When GdC6N9 (Cmcm) is calculated with r²SCAN, the Gd atomic magnetic moment μ(Gd) is 6.91 μ_B.

We ran r²SCAN on PuP4O12 (P-1) and found that its Pu atomic magnetic moment μ(Pu) is 3.60 μ_B.

When Mn2GaGe (I4mm) is calculated with r²SCAN, the Ga atomic magnetic moment μ(Ga) is 0.06 μ_B and the Ge atomic magnetic moment μ(Ge) is -0.05 μ_B.

When RbPbNpCl6 (P-31c) is calculated with r2SCAN+rVV10, the Np atomic magnetic moment μ(Np) is 3.69 μ_B.

When Ni2MnSe6 (C2/m) is calculated with r2SCAN+rVV10, the Ni atomic magnetic moment μ(Ni) is 0.11 μ_B and the Mn atomic magnetic moment μ(Mn) is 3.23 μ_B.

When Ti6FeNi5 (P2/m) is calculated with r²SCAN, the Fe atomic magnetic moment μ(Fe) is -1.55 μ_B.

When MnPd12Sn3 (P4/mmm) is calculated with r²SCAN, the Mn atomic magnetic moment μ(Mn) is 4.21 μ_B.

We ran r²SCAN on La2NiN3 (Immm) and found that its Ni atomic magnetic moment μ(Ni) is 0.38 μ_B.